DFT results

[PBEsol] cobalt, (0001) slab, t ≈ 15 Å, outermost Co atoms replaced with Cu: average nearest-neighbor distance = 2.314 Å, vertical distance between the top and bottom atoms = 13.56 Å, nearest-neighbor distance between a substituted site and the rest of the film = 2.440 Å